monoclinic Sn2Cu2Ag3Pd [#6] / PET-OMat-S (machine-learned potential) / bulk modulus: 93 GPa
tetragonal AlNi12Pt3 [#123] / DFT-PBE / net moment: 0.45 μB per atom
orthorhombic ordered W0.25Mo0.75S2 [#25], +2.4% biaxial strain in the (010) plane / PET-OMat-S+D3(BJ) (machine-learned potential) / energy relative to the unstrained cell: 16.62 meV/atom / mean in-plane stress, positive in tension: 6.053 GPa
orthorhombic WNbCsO6 [#74], +4.5% biaxial strain in the (100) plane / DFT-PBEsol (remark: doubtful) / mean electron mass: 0.85 electron masses